Pt (Fm-3m), (110) surface | r2SCAN+rVV10 | surface energy γ 2.4 J/m² [experiment: Pt (Fm-3m): mean surface energy 2.28 J/m² (solid at melting point)]
Fe$_{6}$Co(11-26) slab (R-3m, No. 166) | r2SCAN | surface energy γ 2.7 J/m²
OsSi (Pm-3m), (210) surface | r2SCAN | surface energy γ 2.2 J/m²
Ga$_{4}$SnSb$_{2}$Te(110) slab (I-42m, No. 121) | r2SCAN | surface energy γ 0.5 J/m²
Fe$_{11}$Os$_{5}$(201) slab (P4/mmm, No. 123) | r2SCAN | surface energy γ 3.0 J/m²
anti-NiAs-type niobium nitride(10-11) slab | PBEsol | surface energy γ 2.5 J/m²
Ti$_{6}$PtBi(110) slab (Pm-3, No. 200) | r2SCAN | surface energy γ 1.9 J/m²
6H-perovskite Ba$_{3}$BiRu$_{2}$O$_{9}$(001) slab | r2SCAN | surface energy γ 0.6 J/m²
Ca$_{2}$VPt$_{7}$P$_{3}$(001) slab (I-4m2, No. 119) | r2SCAN | surface energy γ 1.3 J/m²
bismuth telluroiodide(0001) slab (P3m1, No. 156) | r2SCAN+rVV10 | surface energy γ 0.1 J/m²
Ho2PSe (Pmmn), (001) surface | r2SCAN | surface energy γ 0.9 J/m²
Sr$_{7}$In$_{3}$N$_{2}$(010) slab (Cmmm, No. 65) | r2SCAN | surface energy γ 0.6 J/m²
LaMgIn$_{5}$(100) slab (P4/mmm, No. 123) | r2SCAN | surface energy γ 0.7 J/m²
Cs$_{16}$OF$_{15}$(0001) slab (R-3m, No. 166) | r2SCAN (remark: perhaps lowered by a distortion) | surface energy γ 0.2 J/m²
YAu$_{3}$(NO$_{2}$)$_{4}$(NO$_{3}$)$_{16}$(100) slab (P-1, No. 2) | r2SCAN+rVV10 | surface energy γ 0.3 J/m²
beta-quartz silica(11-20) slab | r2SCAN (remark: may be polar) | surface energy γ 3.0 J/m² [experiment: SiO2 (quartz, P3121): surface energy 0.76 J/m² (single crystal, (11-20) face, 298 K, double cantilever cleavage)]